First-principles data

| Crystal | Space group | System | Functional | Remark | Result |
|---|---|---|---|---|---|
| a-InGaZnO$_4$ at a low density of 5.53 g/cm³ | - | O atom (bonded to 1 Ga and 2 Zn; 2.63 Å from the defect) at interstitial H (charge -1; as H on metal; nearest metals In at 1.9 Å, In at 2.0 Å, Zn at 2.2 Å, Ga at 3.2 Å and Zn at 3.3 Å) | DFT (r2SCAN) | such values missed their lab check; a learned potential made the glass; usually not the lowest form at this charge | ¹⁷O NMR quadrupolar coupling parameter C_Q 4.73 MHz; electric field gradient asymmetry parameter 0.81 |
| amorphous WO3 with 4.1 OH per nm² (a model of tungsten's native oxide) | - | reaction MoCl5 → MoCl4* + Cl* at a full inhibitor layer of butanethiol (bound by BuSH + OH* → C4H9S* + H2O; 4.1 per nm²), less one molecule per cell,, 1.46 nm² cell | r2SCAN+rVV10 | not checked against measurements; a product has no bond to the surface, and might desorb; one patch of a glass that a learned potential made | final-state energy with products adsorbed, relative to reactants at infinite separation -1.19 eV |
| InGaZnO$_4$ (R3m) containing 1.4×10²¹ cm⁻³ of Zr_Ga defects (11.1% of Ga sites) | - | periodically doped crystal, Ga and Zn segregated by layer, neutral dopants, cell held at the pristine r2SCAN size and shape, no spin-orbit interaction | DFT (r2SCAN) | the same calculation in HSE06 missed its lab check | theoretical bandgap shift of the undoped host with the same number of added electrons and a uniform compensating background -0.002 eV; upward shift of the absorption onset energy (pristine host, same electron density, uniform neutralising background) 1.355 eV; optical mass of the pristine host at the same free-electron density with compensating jellium 0.465 m_e; unscreened Drude plasma energy with the dopants replaced by jellium at the same free-electron density 2.01 eV |
| gas-phase complex formed between MoCl4 and (CH3)2NNH2 before protolysis releases HCl and leaves Mo(CH3N(CH3)NH)Cl3 | - | spin multiplicity 3 | ωB97X-D3(BJ) | - | r(H–Cl) for the bond made in the reaction 2.59 Å; Mayer bond order of the H–Cl bond formed in the reaction 0.03 |
| a-InGaO (In:Ga = 1:1) | - | In atom (bonded to 5 O; to 6 O without the defect; 2.40 Å from the defect) at an O vacancy holding one H (charge +1; as H on metal; the missing O was bonded to 3 In and 1 Ga; nearest metals Ga at 1.8 Å, In at 2.3 Å, In at 2.4 Å, Ga at 3.2 Å and In at 3.3 Å) | DFT (r2SCAN) | such values missed their lab check, which had only other elements; a learned potential made the glass | nuclear quadrupole interaction constant C_Q(¹¹⁵In) -133 MHz; electric field gradient asymmetry parameter 0.73 |
| SbO$_2$⁺ + OH + 2e⁻ channel in electron ionization of gas-phase SbO$_2$(OH) | - | - | PBE0-D3(BJ)//ωB97X-D3(BJ) | not checked against measurements; a ground state's spin is unsure | thermochemical threshold at 0 K 12.65 eV |
| GeS$_2$ in the amorphous state | - | reaction S-S + HF → S-F + H-S of one molecule with one S-S bond, at one 2.02 Å bond picked for a low product and as typical, with the attacked S bonded to 1 S and 1 Ge, and the leaving S to 1 S and 1 Ge at an angle of 105° to the bond | transition-state theory on r2SCAN+rVV10 | not checked against measurements; a learned potential made the glass; no tunnelling or back reaction | pre-exponential factor including the ZPE term at 25 °C (log10 of the value in s⁻¹) 13.0; common logarithm of the rate constant in s⁻¹ at T = 400 °C, given a molecule neighboring the bond -7.7; log10 of the reaction rate per bond in s⁻¹ at 400 °C, in equilibrium with the gas at 1 bar -11.5; pre-exponential factor including the ZPE term at 400 °C (log10 of the value in s⁻¹) 12.5; common logarithm of the rate constant in s⁻¹ at T = 900 °C, given a molecule neighboring the bond 0.7; log10 of the reaction rate per bond in s⁻¹ at 900 °C, in equilibrium with the gas at 1 bar -3.9 |
| GaN (P63mc) with Zn on 2.08% of the Ga sites (9.2×10²⁰ cm⁻³) | - | periodic array of neutral dopants, at the undoped r2SCAN lattice, no spin-orbit coupling | TASK on r2SCAN geometries | the same calculation in HSE06 missed its lab check | m*$_{opt}$ along c (rigid-band model of the undoped host at the same hole density) 1.43 m_e; rigid-band in-plane (⊥ c) optical effective mass of the undoped host at the same hole density 1.40 m_e |
| H-covered Si(001)-2×1, with one As atom in the nearest like top site that isn't bonded to the site | - | reaction H* + H* → H2(g) (recombinative desorption) at neighbouring atoms of two dimers in one row (Si-H and Si-H), no H on As, 2.36 nm² cell | r2SCAN+rVV10 | - | d(H–H) at the TS (bond formed) 0.81 Å; transition-state interatomic distance of the Si–H bond broken in the reaction, smaller of two values 2.25 Å; transition-state interatomic distance of the Si–H bond broken in the reaction, larger of two values 2.26 Å; lower bound on ν$_{imag}$ at the transition state 366 1/cm |
| Si$_3$H$_8$ adsorbed on the Cl-precovered Si-terminated C54-TiSi$_2$(111) surface (10.3 Cl/nm²) | - | simulation cell of 1.36 nm² in the surface plane | rev-vdW-DF2 | the surface itself rearranges; the layer rearranges into a lower form than its reference; an adsorbed state may be short-lived; it may split as it lands; the layer has a lower arrangement that the search missed; may include a further rebuilding of the surface | net adsorbate charge (Bader partitioning of the electron density) 0.01 e; adsorption-induced work function change 0.00 eV; harmonic ν$_{max}$ of the adsorbate 2161 1/cm |
| a-HfO$_2$ slab with 6.7 surface OH per nm² | - | H2O adsorbed on a full inhibitor layer of bis(dimethylamino)dimethylsilane (bound by SiMe2(NMe2)2 + H* → SiC4H12N* + C2H7N; 1.7 per nm²), lateral cell area: 1.19 nm² | transition-state theory on HSE06-D3(BJ)//r2SCAN+rVV10 | r2SCAN+rVV10 missed its lab check on layers' densities and losses; one patch of a glass that a learned potential made | molecular desorption activation energy from the local Arrhenius slope at 250 °C 0.50 eV; log10(k$_{des}$/s⁻¹) for molecular desorption at 150 °C 9.7; log10(k$_{des}$/s⁻¹) for molecular desorption at 250 °C 10.9; log10(k$_{des}$/s⁻¹) for molecular desorption at 350 °C 11.6; log10(k$_{des}$/s⁻¹) for molecular desorption at 450 °C 12.2 |
| Si(OH)$_3$-SiH$_3$ + HO$_2$⁻ reaction in water (Si–Si bond oxidation, silicon cluster model) | - | 1 further explicit water, etchant at 1 mol/L, multistep oxidation | DLPNO-CCSD(T)/CBS//B3LYP-D4 plus ωB97M-V/SMD solvation | this method missed its lab check; the change with temperature is unreliable; with so few waters the separated reactants lie too high, so the etchant seems too reactive | log10 of the Eyring rate constant per bond (s⁻¹) at 80 °C and 1 M etchant 9.5 |
| Mo3Si | Pm-3n | Mo on Si's site | r2SCAN + dilute-defect thermodynamics | not checked against measurements | effective E$_f$ of the defect in stoichiometric material at low T 1.95 eV |
| Mo(N(CH$_3$)$_2$)* → Mo* + N(CH$_3$)$_2$* on Mo(111) | - | - | harmonic transition-state theory on rev-vdW-DF2 | this method missed its lab check on barriers | 200 °C forward rate constant, log10(k/s⁻¹) 1.9; 300 °C forward rate constant, log10(k/s⁻¹) 3.9; 400 °C forward rate constant, log10(k/s⁻¹) 5.2; lg(k$_{rev}$/s⁻¹) at 300 °C, site-normalised, unit coverages 5.5 |
| individual Pd adatom on the (111) face of palladium | - | - | RPBE | the same calculation in r2SCAN+rVV10 missed its lab check on barriers; the slab's magnetism may be an artefact | surface migration energy by the hopping mechanism, easiest direction 0.105 eV |
| gaseous c-C4F8O | - | name: octafluorotetrahydrofuran | binary-encounter-Bethe (BEB) theory on Hartree-Fock orbitals with an ωB97M-V threshold | not checked against measurements; its ionization threshold is unsure | electron impact energy at maximum σ$_{ion}$ 127 eV |
| TaCl5 adsorbed on α-quartz SiO2(0001) with 9.7 geminal silanols per nm² | - | coverage 0.70 per nm², intact | r2SCAN+rVV10 | - | Bader net charge on the adsorbed molecule or its fragments -0.04 e; change in vacuum level on adsorption 0.22 eV |
| clean ruthenium (0001) surface | - | reaction SiMe3Cl → C3H8ClSi* + H* (by C-H scission; SiMe3Cl = chlorotrimethylsilane), lateral cell area: 1.01 nm² | r2SCAN+rVV10 | this method missed its lab check on barriers | E$_{TS}$ − E$_{IS}$, with the adsorbed state as initial state (IS) 0.55 eV; E$_{TS}$ relative to the separated reactants -0.32 eV |
| bare TiN (100) substrate | - | C atom (in C2H6N; bonded to 3 H and N; one of 2 alike) of the adsorbed product of the step HfCp(NMe2)3 → Hf(C5H5)(NMe2)2* + NMe2*, areal coverage of 0.86 per square nanometer | r2SCAN ΔSCF on r2SCAN+rVV10 geometries | its lab check passed, but had no case like this; the program warned about the relaxation's electronic state; the product may have lower forms; the hole is probably overscreened in this small cell | C 1s binding energy (referenced to the Fermi level, calibrated to one measured line) 286.24 eV |
| β-Ga$_2$O$_3$ | - | N substitutional on O, lowest-energy configuration for each charge state | DFT (r2SCAN) | not checked against measurements | (1+/0) CTL above the VBM 0.55 eV; pressure dependence of the (+1/0) level above E$_V$, d(E$_T$ − E$_V$)/dP -9 meV/GPa; pressure coefficient of the energy separation from the (+1/0) level up to the CBM 54 meV/GPa |
| gas-phase reaction SnH3(NEt2) → SnH3(NHEt) + C2H4 | - | - | ωB97M(2)//PBE0-D3(BJ) | not checked against measurements | one-step enthalpic barrier at 298 K 261.0 kJ/mol |
| silicon (100) surface (2×1) whose dimers each carry one hydrogen atom and one NH$_2$ group, with all the groups on the same side of the row | - | surface Si atom (bonded to H and 2 Si, and to O of the adsorbate; 1.6 Å below the adsorbate-free surface's top heavy atom) beside reacted MoO2Cl2 (split into Cl2MoO (on N) and O (on Si)), areal coverage of 0.85 per square nanometer | PBEsol ΔSCF on r2SCAN+rVV10 geometries | its lab check passed, but had no case like this; other products may be lower | Si 2p3/2 binding energy (referenced to the vacuum level of the adsorbate-free surface, calibrated to one measured line) 104.50 eV; XPS chemical shift of Si 2p3/2 from the substrate component 1.11 eV |
| NH-covered Co/Si-terminated CoSi$_2$(110) | - | simulation cell of 1.21 nm² in the surface plane | r2SCAN+rVV10//rev-vdW-DF2 | not checked against measurements; the surface itself rearranges; at best metastable in rev-vdW-DF2; may be too high, as it was run without spin | average formation energy per adsorbate with respect to NH$_3$ and H$_2$ gases, 12.4 adsorbates/nm² -0.30 eV |
| gas-phase reaction MoHF3 → MoF2 + HF | - | - | transition-state theory on ωB97M-V//PBE0-D3(BJ) | not checked against measurements; spin-contaminated; the products need a change of spin | log10(k∞/s⁻¹) at 200 °C -15.9; log10(k∞/s⁻¹) at 300 °C -10.6; log10(k∞/s⁻¹) at 400 °C -6.9 |